{"compound": "monoclinic-phase HfO2(-111) without adsorbates", "system": "recoil ejection of Hf from the surface, kick along the outward normal to the Hf atom, which has 6 Hf-O bonds to the surface and lies 0.91 Å below the highest atom, 1.31 nm² cell at 0 K, one trajectory after a recoil of 17.38 eV, the departing fragment being the kicked atoms with any ligands that hung on them, less any that have broken away", "method": "r2SCAN molecular dynamics", "kinetic energy of the departing fragment along the normal (at 13.65 fs) [eV]": 15.07, "kinetic energy of the departing fragment along the normal (at 25.26 fs) [eV]": 12.22, "kinetic energy of the departing fragment along the normal (at 41.1 fs) [eV]": 8.88, "kinetic energy of the departing fragment along the normal (at 58.99 fs) [eV]": 6.13, "kinetic energy of the departing fragment along the normal (at 78.66 fs) [eV]": 3.68, "kinetic energy of the departing fragment along the normal (at 108.3 fs) [eV]": 2.30}
{"compound": "clean Si(100)-p(2×2) buckled-dimer surface after addition of 6.8 HBr per nm²", "system": "recoil ejection of Br from the surface, kick along the outward normal to the Br atom, which has 1 Br-Si bond to the surface and is outermost, 1.18 nm² cell at 0 K, one trajectory after a recoil of 4.076 eV, the departing fragment being the kicked atoms with any ligands that hung on them, less any that have broken away", "method": "r2SCAN molecular dynamics", "remark": "may be off, as the trajectory didn't conserve energy well", "kinetic energy of the departing fragment along the normal (at 583.79 fs) [eV]": 0.16, "kinetic energy of the departing fragment along the normal (at 823.59 fs) [eV]": 0.07}
{"compound": "initially bare Al(111), then modified (added F: 21.8 per nm²)", "system": "recoil ejection of AlF from the surface, kick along the outward normal to the group AlF as a whole with ligands that it shared with its neighbours, which has 3 Al-Al, 5 Al-F and 1 F-Al bonds to the surface and whose Al lies 1.01 Å below the highest atom, 0.83 nm² cell at 0 K, one trajectory after a recoil of 12.74 eV, the departing fragment being the kicked atoms with any ligands that hung on them, less any that have broken away", "method": "r2SCAN molecular dynamics", "kinetic energy of the departing fragment along the normal (at 85.7 fs) [eV]": 1.25, "kinetic energy of the departing fragment along the normal (at 111.96 fs) [eV]": 0.71, "kinetic energy of the departing fragment along the normal (at 137.9 fs) [eV]": 1.23, "kinetic energy of the departing fragment along the normal (at 163.4 fs) [eV]": 0.73, "kinetic energy of the departing fragment along the normal (at 187.22 fs) [eV]": 0.55}